Calculated properties

Crystal  Space group  Case  Method  Remark  Result
InGaZnO4  P2/m  N on O's site next to Si on Ga's site, with its cations ordered, in its lowest form at each charge  HSE06  the supercell may bias an open shell's anisotropy; not checked against measurements  lowest principal value of the elastic dipole (positive if it expands the crystal) (charge +1, Fermi level at the valence band top) -6.0 eV; middle principal value of the elastic dipole (positive if it expands the crystal) (charge +1, Fermi level at the valence band top) -3.2 eV; highest principal value of the elastic dipole (positive if it expands the crystal) (charge +1, Fermi level at the valence band top) 4.5 eV
α-SiO2(0001) (quartz) with 9.7 geminal Si–OH groups per nm²  -  Al atom (bonded to 2 C and Cl, and to O of the surface) of intact adsorbed AlMe2Cl, at a coverage of 0.70/nm²  PBEsol ΔSCF on r²SCAN+rVV10 geometries  its lab check passed, but had no case like this; its calibration, in a metal, may not carry over  core-level Al 2p3/2 binding energy (from the vacuum level of the adsorbate-free surface, calibrated to one measured line) 78.76 eV